Calculated properties

With DFT-LDA, we obtain for NbW<sub>3</sub>Te<sub>8</sub> in P-6m2 a cell volume per atom of 24.3 Å^3/atom.